First-principles data

Task: estimate the r2SCAN meta-GGA result for cubic SiC (3C, F-43m) with 6.25% of the carbon atoms replaced by thallium (3.0×10²¹ cm⁻³) (periodically doped with neutral impurities, r2SCAN cell parameters from before doping, excluding SOC) (remark: not checked against measurements; the valence band edge is ill-defined).
Answer: calculated mean position of the minority-spin Tl p level in the band gap with respect to the valence band top 1.51 eV, calculated minority-spin Tl p gap-level bottom above the VBM 0.99 eV, calculated maximum energy of the minority-spin Tl p-derived gap states above the VBM 1.99 eV, occupation of the minority-spin Tl p level in the band gap 78 % and share on Tl of the minority-spin Tl p level in the gap 30 %